{"compound": "Al on In's site with added H near the interface of amorphous Al2O3 on bixbyite In2O3(001)", "system": "6.6 Å into the bixbyite In2O3 from interface 1", "method": "HSE", "remark": "one site in one model; shallow levels aren't counted; its depth differs with its charge", "energetically favored charge state for a Fermi energy at the top of the bixbyite In2O3 valence band [e]": 3, "stable charge state with the Fermi level at the conduction band minimum of bixbyite In2O3 [e]": 1}